Relaxed structures from a DFT study of F on N's site at the threading mixed (a+c) dislocation in GaN (P63mc)

They can include metastable forms and reference structures, such as a clean host or a free molecule. Learned potentials proposed many of the starting structures, and made any amorphous part.

The defect in the dipole's cell (FGa336N335, charge +2), relaxed in r2SCAN:
672
Lattice="19.2073 -19.3712 2.4399 18.9034 19.3712 -3.2153 0 0 10.3674" pbc="T T T"
N 21.722 9.211 -1.769
N 16.988 11.981 -1.818
N 23.354 11.992 -1.783
N 20.195 11.976 -1.731
N 15.601 14.825 -1.697
N 18.797 14.756 -1.609
N 21.959 14.758 -1.613
Ga 28.041 7.452 -1.519
Ga 13.706 10.115 -1.532
Ga 15.304 7.268 -1.371
Ga 26.457 10.164 -1.376
N 20.657 17.537 -1.395
N 17.485 17.57 -1.375
Ga 24.915 7.426 -1.208
Ga 16.919 10.097 -1.244
Ga 23.312 10.156 -1.174
Ga 15.406 12.926 -1.237
Ga 24.955 12.916 -1.179
Ga 26.614 4.725 -1.141
Ga 18.556 7.339 -1.132
Ga 21.763 7.385 -1.085
Ga 20.135 10.123 -1.131
Ga 18.619 12.886 -1.083
Ga 21.804 12.903 -1.068
Ga 23.502 4.654 -0.95
Ga 20.331 4.61 -0.919
Ga 17.273 15.698 -0.927
Ga 20.422 15.674 -0.899
Ga 28.585 2.11 -0.807
Ga 22.282 1.872 -0.654
Ga 25.43 1.941 -0.721
Ga 19.126 18.46 -0.666
Ga 35.356 0.986 -0.583
Ga 32.217 1.266 -0.576
Ga 19.129 1.822 -0.637
Ga 30.294 -0.472 -0.485
Ga 27.252 -0.717 -0.39
N 32.567 4.776 -0.387
N 7.086 4.644 -0.276
Ga 12.85 0.538 -0.129
Ga 34.174 3.79 -0.106
N 10.359 4.578 -0.108
N 8.863 7.398 -0.064
Ga 28.948 -3.256 0.046
Ga 9.889 0.843 0.035
Ga 6.745 0.915 0.049
Ga 3.586 0.923 0.071
N 10.526 10.206 0.095
N 12.121 7.323 0.229
Ga 16.775 -3.801 0.299
Ga 5.452 3.698 0.271
Ga 8.66 3.664 0.336
N 29.546 4.807 0.251
N 13.721 4.405 0.405
N 27.977 7.474 0.421
N 13.746 10.139 0.442
Ga 7.208 6.467 0.453
Ga 11.931 3.569 0.561
Ga 10.427 6.407 0.645
N 15.338 7.267 0.603
N 26.409 10.185 0.568
N 12.199 -4.774 0.715
F 31.899 -4.532 0.719
Ga 31.181 4.105 0.698
N 24.892 7.419 0.738
N 16.932 10.11 0.722
N 15.416 12.957 0.734
Ga 15.39 -6.59 0.817
N 26.589 4.694 0.801
N 18.572 7.324 0.831
N 20.127 10.13 0.826
N 23.285 10.167 0.776
N 24.905 12.949 0.769
N 10.643 -7.439 0.874
Ga 31.353 -6.456 0.876
N 17.129 4.499 0.925
Ga 29.603 6.616 0.87
N 21.762 7.373 0.869
Ga 12.083 9.186 0.883
N 18.602 12.912 0.877
N 21.769 12.929 0.885
N 20.36 4.579 1.04
N 23.517 4.625 1
Ga 13.677 6.275 1.026
N 17.217 15.727 1.033
N 33.507 -1.673 1.101
N 28.648 2.017 1.141
Ga 28.021 9.278 1.052
Ga 13.783 11.955 1.135
N 20.371 15.708 1.055
N 7.558 -7.388 1.234
Ga 13.84 -4.064 1.173
N 25.48 1.887 1.237
Ga 15.306 9.135 1.217
Ga 12.275 -6.585 1.323
N 9.232 -4.666 1.264
N 16.007 1.637 1.344
N 19.16 1.779 1.321
N 22.32 1.835 1.303
Ga 26.502 6.538 1.303
Ga 24.887 9.25 1.339
N 19.077 18.496 1.287
N 30.292 -0.508 1.427
N 35.38 1.028 1.372
N 32.264 1.31 1.36
Ga 28.187 3.847 1.392
Ga 16.964 6.384 1.412
Ga 18.534 9.182 1.424
Ga 16.988 11.95 1.404
Ga 10.694 -9.239 1.489
N 6.179 -4.608 1.503
Ga 33.422 -3.506 1.517
Ga 20.198 6.443 1.55
Ga 23.374 6.481 1.513
Ga 21.733 9.219 1.463
Ga 20.193 11.964 1.497
Ga 23.361 11.989 1.451
Ga 15.619 14.766 1.538
N 11.206 -1.985 1.559
N 21.057 -0.964 1.633
N 24.207 -0.916 1.586
N 27.323 -0.811 1.553
Ga 15.603 3.505 1.584
Ga 18.787 14.735 1.617
Ga 21.949 14.743 1.62
N 8.07 -1.847 1.687
N 14.759 -1.363 1.693
N 17.889 -1.058 1.705
Ga 18.808 3.647 1.737
Ga 25.127 3.744 1.665
Ga 9.171 -6.504 1.775
Ga 10.835 -3.822 1.844
N 29.29 -3.462 1.847
N 4.916 -1.83 1.776
Ga 35.19 -0.835 1.813
N 12.832 0.571 1.799
Ga 21.992 3.699 1.755
N 34.144 3.859 1.827
Ga 20.644 17.517 1.833
N 22.985 -3.708 1.9
N 26.151 -3.663 1.903
Ga 32.098 -0.587 1.933
Ga 17.484 17.545 1.852
N 19.847 -3.751 1.993
N 3.61 0.946 2.025
N 6.769 0.943 2.003
N 9.905 0.887 1.985
Ga 23.951 0.96 2.014
Ga 27.139 1.07 1.962
Ga 30.38 1.533 2.032
N 23.077 -14.723 2.13
N 24.799 -6.461 2.129
Ga 7.784 -3.706 2.138
Ga 17.661 0.827 2.091
Ga 20.792 0.911 2.057
N 19.907 -14.722 2.202
N 24.829 -11.967 2.247
N 23.263 -9.229 2.242
N 21.609 -6.49 2.16
N 16.756 -3.884 2.235
Ga 14.652 0.575 2.243
Ga 33.867 2.011 2.156
N 5.476 3.722 2.228
N 21.631 -11.982 2.266
N 20.087 -9.251 2.344
N 26.484 -9.196 2.304
N 28.049 -6.396 2.279
Ga 4.664 -3.689 2.271
Ga 22.682 -1.836 2.345
Ga 25.836 -1.773 2.312
Ga 29.005 -1.618 2.279
N 8.692 3.703 2.299
N 16.787 -14.66 2.393
N 18.474 -11.972 2.428
N 18.463 -6.543 2.351
Ga 19.533 -1.885 2.415
Ga 12.881 -1.405 2.401
Ga 9.717 -1.001 2.386
N 7.229 6.485 2.413
Ga 16.38 -2.038 2.518
Ga 3.378 -0.918 2.513
Ga 6.541 -0.927 2.462
N 11.969 3.601 2.521
N 31.057 3.735 2.508
Ga 19.63 -18.445 2.56
N 16.931 -9.262 2.605
Ga 24.604 -4.586 2.613
N 10.464 6.43 2.612
Ga 21.486 -15.68 2.738
N 15.333 -11.942 2.743
Ga 21.454 -4.626 2.657
Ga 27.86 -4.475 2.654
Ga 11.57 1.7 2.716
Ga 8.396 1.819 2.732
Ga 5.229 1.854 2.724
Ga 23.217 -7.376 2.814
N 15.333 -6.562 2.756
N 31.388 -6.356 2.821
Ga 18.367 -4.689 2.836
Ga 2.068 1.853 2.756
N 29.544 6.536 2.807
Ga 18.346 -15.669 2.855
Ga 20.063 -12.917 2.943
Ga 23.223 -12.907 2.852
Ga 21.688 -10.156 2.926
Ga 24.864 -10.127 2.898
Ga 20.074 -7.415 2.929
Ga 26.417 -7.325 2.862
Ga 7.104 4.611 2.947
Ga 32.668 4.675 2.862
N 12.115 9.193 2.856
Ga 28.072 -10.122 3.028
N 13.784 -9.243 2.999
N 13.721 -3.775 2.99
N 13.736 6.295 3.004
N 27.972 9.241 2.992
Ga 18.546 -10.164 3.108
Ga 29.639 -7.299 3.147
Ga 10.364 4.527 3.106
N 13.748 12.029 3.092
Ga 16.939 -12.883 3.177
N 12.202 -11.896 3.188
Ga 16.958 -7.444 3.218
N 26.449 6.486 3.246
Ga 8.841 7.362 3.154
N 15.32 9.158 3.188
N 12.213 -6.527 3.262
Ga 15.307 -4.724 3.313
N 28.095 3.736 3.333
N 24.858 9.23 3.285
Ga 10.456 10.138 3.32
Ga 15.409 -10.145 3.436
N 10.637 -9.207 3.43
N 33.253 -3.562 3.423
N 16.984 6.374 3.377
Ga 12.079 7.281 3.439
N 18.537 9.189 3.384
N 21.721 9.21 3.416
N 16.977 11.986 3.369
N 23.353 11.991 3.401
N 15.536 3.52 3.52
Ga 29.69 4.748 3.494
N 20.184 6.423 3.506
N 23.341 6.446 3.463
N 20.193 11.976 3.454
N 15.613 14.822 3.494
Ga 13.829 -12.799 3.585
N 25.068 3.682 3.611
Ga 13.753 4.406 3.641
N 18.804 14.755 3.577
N 21.962 14.757 3.572
Ga 13.836 -7.447 3.658
N 9.109 -6.461 3.718
Ga 31.73 -4.66 3.682
N 18.766 3.619 3.694
N 21.945 3.655 3.708
Ga 28.041 7.451 3.665
Ga 13.692 10.115 3.672
N 10.737 -3.735 3.779
N 35.146 -0.821 3.763
Ga 15.302 7.268 3.817
Ga 26.457 10.163 3.808
N 20.664 17.536 3.79
N 17.496 17.574 3.814
Ga 12.265 -10.106 3.858
N 32.101 -0.606 3.866
N 27.091 0.984 3.921
Ga 16.914 10.098 3.941
Ga 12.35 -4.728 3.961
N 17.615 0.787 4.04
N 20.744 0.861 4.009
N 23.9 0.902 3.969
N 30.306 1.342 3.966
Ga 26.617 4.719 4.043
Ga 24.916 7.424 3.976
Ga 23.312 10.155 4.01
Ga 15.378 12.917 3.955
Ga 24.955 12.915 4.005
Ga 10.711 -7.416 4.12
N 7.713 -3.654 4.083
N 33.854 2.078 4.104
Ga 17.083 4.546 4.14
Ga 18.556 7.339 4.053
Ga 21.764 7.383 4.1
Ga 20.134 10.122 4.054
Ga 18.614 12.884 4.103
Ga 21.803 12.902 4.117
N 4.605 -3.647 4.221
N 28.97 -1.766 4.24
N 14.615 0.549 4.175
Ga 23.507 4.648 4.233
N 22.642 -1.889 4.298
N 25.807 -1.839 4.268
Ga 33.515 -1.699 4.334
N 12.825 -1.324 4.335
N 9.655 -0.945 4.345
Ga 20.333 4.609 4.265
Ga 17.301 15.702 4.283
Ga 20.428 15.674 4.289
N 19.487 -1.94 4.369
N 6.479 -0.878 4.417
Ga 28.6 2.091 4.38
N 19.65 -18.419 4.514
Ga 7.587 -7.386 4.475
Ga 9.264 -4.691 4.509
N 16.38 -2.117 4.468
N 3.322 -0.877 4.466
Ga 19.133 1.821 4.546
Ga 22.29 1.868 4.53
Ga 25.448 1.921 4.463
Ga 19.137 18.463 4.521
N 21.411 -4.669 4.607
N 24.591 -4.625 4.57
N 27.846 -4.556 4.642
Ga 35.366 0.989 4.595
Ga 32.214 1.252 4.597
Ga 15.983 1.71 4.568
N 21.501 -15.659 4.69
Ga 6.177 -4.623 4.74
Ga 30.316 -0.52 4.687
N 11.506 1.791 4.674
N 2.016 1.891 4.708
N 5.183 1.896 4.678
N 8.355 1.872 4.687
N 18.348 -15.642 4.803
N 23.232 -12.891 4.806
N 23.2 -7.392 4.769
N 26.424 -7.349 4.826
N 18.294 -4.747 4.78
Ga 11.154 -2.072 4.793
Ga 24.188 -0.879 4.815
Ga 27.325 -0.796 4.78
N 32.573 4.781 4.795
N 20.054 -12.903 4.891
N 21.675 -10.154 4.876
N 24.872 -10.125 4.855
N 20.03 -7.436 4.876
Ga 8.042 -1.881 4.915
Ga 14.73 -1.285 4.932
Ga 17.869 -0.997 4.928
Ga 21.034 -0.924 4.861
N 7.088 4.645 4.908
N 28.092 -10.131 4.994
Ga 4.894 -1.851 5.005
N 16.907 -12.867 5.118
N 18.51 -10.167 5.052
N 29.658 -7.36 5.098
Ga 22.965 -3.674 5.127
Ga 26.143 -3.624 5.112
Ga 12.851 0.539 5.055
Ga 34.174 3.787 5.076
N 10.361 4.581 5.077
N 8.864 7.401 5.122
N 16.89 -7.478 5.161
N 15.191 -4.817 5.249
Ga 19.834 -3.711 5.226
Ga 29.349 -3.519 5.249
Ga 9.891 0.843 5.218
Ga 6.748 0.915 5.233
Ga 18.121 -17.497 5.274
Ga 3.59 0.925 5.255
N 10.517 10.219 5.297
Ga 19.961 -14.752 5.437
Ga 23.113 -14.75 5.36
N 15.351 -10.169 5.377
Ga 21.602 -6.464 5.393
Ga 24.771 -6.435 5.356
N 29.545 4.81 5.433
N 12.121 7.331 5.413
N 13.757 -12.857 5.524
Ga 21.658 -11.991 5.499
Ga 24.834 -11.98 5.474
Ga 23.262 -9.219 5.472
Ga 26.456 -9.2 5.524
Ga 27.984 -6.39 5.484
N 31.142 -4.535 5.459
Ga 16.778 -3.801 5.482
Ga 5.453 3.699 5.455
Ga 8.661 3.665 5.52
Ga 16.861 -14.706 5.634
Ga 20.11 -9.241 5.581
N 13.76 -7.484 5.597
Ga 18.481 -6.514 5.592
N 13.723 4.41 5.59
Ga 7.209 6.469 5.638
N 27.977 7.475 5.604
N 13.719 10.196 5.64
Ga 18.524 -11.988 5.668
Ga 11.932 3.572 5.745
N 12.201 -10.142 5.797
Ga 16.977 -9.271 5.848
Ga 10.429 6.411 5.829
N 15.331 7.285 5.787
N 26.407 10.186 5.752
Ga 31.227 -6.509 5.895
N 12.199 -4.775 5.898
Ga 31.185 4.119 5.875
N 24.891 7.42 5.921
N 16.925 10.121 5.904
N 15.377 12.966 5.913
Ga 15.396 -11.978 5.985
Ga 15.391 -6.59 6.001
N 26.589 4.695 5.984
N 18.569 7.329 6.014
N 20.122 10.134 6.01
N 23.283 10.168 5.96
N 24.902 12.949 5.953
N 10.643 -7.44 6.058
N 17.127 4.505 6.109
Ga 29.602 6.619 6.053
N 21.761 7.375 6.053
Ga 12.079 9.201 6.065
N 18.584 12.915 6.06
N 21.761 12.93 6.069
Ga 13.841 -9.271 6.243
N 20.359 4.581 6.223
N 23.517 4.625 6.183
Ga 13.676 6.283 6.21
Ga 28.02 9.279 6.236
N 17.139 15.72 6.227
N 20.344 15.706 6.241
N 33.555 -1.597 6.284
N 28.659 2.018 6.329
Ga 13.688 12.072 6.293
Ga 12.271 -11.933 6.432
N 7.558 -7.389 6.417
N 9.233 -4.667 6.448
Ga 13.84 -4.065 6.356
N 25.484 1.884 6.419
Ga 15.289 9.165 6.394
Ga 12.275 -6.585 6.507
N 32.264 1.323 6.538
N 16.007 1.639 6.527
N 19.16 1.781 6.504
N 22.322 1.836 6.486
Ga 26.501 6.539 6.487
Ga 24.885 9.251 6.523
N 19.059 18.492 6.472
N 30.312 -0.533 6.603
N 35.393 1.051 6.554
Ga 28.188 3.849 6.572
Ga 16.959 6.393 6.594
Ga 18.526 9.189 6.607
Ga 21.729 9.222 6.646
Ga 16.959 11.965 6.583
Ga 23.356 11.991 6.635
Ga 10.693 -9.24 6.673
N 6.18 -4.609 6.687
Ga 33.573 -3.397 6.743
N 11.206 -1.984 6.742
N 27.333 -0.826 6.726
Ga 20.195 6.446 6.733
Ga 23.373 6.481 6.697
Ga 20.181 11.969 6.68
Ga 15.459 14.773 6.711
N 21.06 -0.963 6.816
N 24.213 -0.916 6.769
Ga 15.602 3.508 6.766
Ga 25.128 3.744 6.846
Ga 18.742 14.737 6.803
Ga 21.932 14.745 6.803
N 8.072 -1.847 6.871
N 14.76 -1.362 6.877
N 17.89 -1.056 6.888
Ga 18.807 3.65 6.92
Ga 21.991 3.7 6.938
Ga 9.171 -6.504 6.959
Ga 10.836 -3.822 7.027
N 4.918 -1.83 6.96
Ga 35.225 -0.798 7.016
N 12.832 0.572 6.983
N 34.144 3.865 7.009
Ga 17.455 17.54 7.036
Ga 20.63 17.516 7.017
N 22.993 -3.706 7.082
N 26.176 -3.659 7.075
Ga 32.109 -0.558 7.127
Ga 27.141 1.067 7.128
N 18.067 -17.457 7.226
N 19.85 -3.75 7.176
N 29.367 -3.502 7.232
N 3.613 0.947 7.21
N 6.771 0.944 7.187
N 9.905 0.888 7.169
Ga 20.792 0.912 7.239
Ga 23.952 0.961 7.196
Ga 30.396 1.576 7.224
N 23.078 -14.723 7.314
N 21.61 -6.489 7.344
N 24.801 -6.459 7.314
Ga 7.784 -3.706 7.322
Ga 17.662 0.829 7.274
Ga 33.871 2.019 7.338
N 19.909 -14.721 7.385
N 21.631 -11.982 7.449
N 24.83 -11.967 7.431
N 23.264 -9.227 7.426
N 16.757 -3.883 7.418
Ga 28.988 -1.581 7.443
Ga 14.652 0.577 7.426
N 5.479 3.726 7.413
N 20.088 -9.251 7.528
N 26.482 -9.197 7.486
N 18.464 -6.542 7.535
N 28.039 -6.397 7.452
Ga 4.666 -3.689 7.456
Ga 22.683 -1.835 7.526
Ga 25.835 -1.772 7.492
N 8.694 3.705 7.483
N 16.788 -14.662 7.577
N 18.474 -11.972 7.612
Ga 31.123 -4.344 7.626
Ga 19.534 -1.885 7.598
Ga 12.882 -1.405 7.584
Ga 9.718 -1 7.57
Ga 6.542 -0.926 7.646
N 7.238 6.496 7.598
Ga 19.636 -18.442 7.743
Ga 16.381 -2.038 7.702
Ga 3.382 -0.917 7.698
N 11.969 3.604 7.706
N 31.054 3.737 7.683
N 16.932 -9.26 7.789
Ga 21.457 -4.625 7.839
Ga 24.606 -4.584 7.785
Ga 27.792 -4.506 7.85
N 10.467 6.437 7.795
Ga 21.487 -15.679 7.921
N 15.335 -11.94 7.927
N 15.333 -6.561 7.939
N 31.299 -6.286 7.863
Ga 11.57 1.701 7.9
Ga 8.397 1.821 7.915
Ga 2.072 1.855 7.94
Ga 5.231 1.856 7.908
Ga 18.349 -15.668 8.038
Ga 23.223 -12.906 8.036
Ga 23.217 -7.375 7.998
Ga 26.417 -7.331 8.048
Ga 18.369 -4.688 8.019
Ga 32.668 4.673 8.048
N 29.545 6.538 7.991
N 12.123 9.204 8.038
Ga 20.064 -12.916 8.126
Ga 21.689 -10.155 8.109
Ga 24.864 -10.127 8.082
Ga 20.074 -7.414 8.113
Ga 7.108 4.617 8.13
Ga 28.071 -10.115 8.218
N 13.784 -9.242 8.182
N 13.721 -3.774 8.172
N 13.735 6.299 8.188
N 27.972 9.243 8.176
Ga 18.546 -10.164 8.291
Ga 29.654 -7.262 8.321
Ga 10.364 4.531 8.289
Ga 8.851 7.379 8.338
N 13.767 12.042 8.28
Ga 16.939 -12.884 8.36
N 12.204 -11.896 8.372
Ga 16.959 -7.443 8.402
N 12.213 -6.526 8.446
N 26.448 6.49 8.43
N 15.329 9.157 8.365
Ga 15.308 -4.723 8.496
N 33.035 -3.569 8.542
N 28.092 3.748 8.512
N 24.858 9.232 8.468
Ga 10.489 10.183 8.499
Ga 15.41 -10.144 8.62
N 10.636 -9.207 8.614
N 16.985 6.374 8.559
N 23.339 6.45 8.646
Ga 12.08 7.287 8.623
N 18.54 9.188 8.567
N 15.534 3.522 8.702
Ga 29.69 4.752 8.679
N 20.184 6.424 8.689
Ga 13.832 -12.796 8.769
Ga 13.836 -7.446 8.841
N 25.062 3.693 8.792
Ga 13.751 4.408 8.823
N 9.107 -6.461 8.902
N 18.764 3.62 8.877
N 21.942 3.658 8.891
Ga 12.265 -10.104 9.042
N 10.736 -3.735 8.962
N 35.112 -0.825 8.959
Ga 12.349 -4.727 9.145
N 32.076 -0.578 9.058
N 27.064 1.019 9.088
N 17.612 0.788 9.223
N 20.739 0.862 9.192
N 23.89 0.908 9.151
N 30.3 1.376 9.154
Ga 10.711 -7.415 9.303
N 7.709 -3.655 9.267
N 33.852 2.085 9.286
Ga 17.082 4.546 9.322
N 4.595 -3.648 9.405
N 25.781 -1.826 9.45
N 28.889 -1.633 9.383
N 14.613 0.55 9.358
N 22.628 -1.889 9.479
Ga 33.452 -1.724 9.507
N 12.823 -1.324 9.519
N 9.653 -0.946 9.529
N 19.481 -1.941 9.552
N 6.475 -0.879 9.6
N 19.655 -18.416 9.698
Ga 7.584 -7.385 9.659
Ga 9.262 -4.69 9.692
N 24.551 -4.631 9.742
N 16.377 -2.117 9.651
N 3.313 -0.879 9.651
N 21.397 -4.672 9.789
N 27.742 -4.555 9.792
Ga 15.981 1.711 9.751
N 21.504 -15.657 9.874
Ga 6.17 -4.622 9.924
N 11.504 1.79 9.857
N 2.011 1.89 9.892
N 5.18 1.895 9.862
N 8.354 1.871 9.871
N 18.352 -15.635 9.987
N 23.235 -12.888 9.99
N 24.88 -10.118 10.04
N 23.203 -7.393 9.953
N 26.447 -7.336 10.014
N 18.288 -4.749 9.963
Ga 11.152 -2.072 9.977
Ga 21.024 -0.922 10.045
Ga 24.163 -0.871 10.001
N 20.056 -12.901 10.075
N 21.677 -10.153 10.06
N 20.03 -7.437 10.06
Ga 8.039 -1.881 10.099
Ga 14.728 -1.285 10.115
Ga 17.864 -0.996 10.112
N 18.511 -10.167 10.235
N 28.114 -10.096 10.183
Ga 4.888 -1.851 10.189
N 16.907 -12.865 10.301
N 16.889 -7.478 10.344
N 29.759 -7.223 10.317
Ga 22.94 -3.673 10.314
Ga 26.052 -3.612 10.319
N 15.188 -4.817 10.433
Ga 19.826 -3.712 10.41
Ga 18.131 -17.487 10.461
Ga 23.116 -14.747 10.544
Ga 24.774 -6.435 10.54
Ga 19.965 -14.749 10.621
N 15.351 -10.169 10.561
Ga 21.603 -6.465 10.576
N 13.756 -12.859 10.709
Ga 21.66 -11.99 10.683
Ga 24.838 -11.976 10.658
Ga 23.265 -9.219 10.657
Ga 26.464 -9.189 10.711
Ga 28.004 -6.358 10.688
Ga 16.862 -14.703 10.818
Ga 20.111 -9.242 10.765
N 13.76 -7.484 10.78
Ga 18.481 -6.515 10.776
Ga 18.524 -11.987 10.851
N 12.201 -10.141 10.98
Ga 16.977 -9.272 11.031
Ga 15.395 -11.978 11.169
Ga 13.841 -9.271 11.427
Ga 12.271 -11.932 11.616
N 18.061 -17.459 12.412
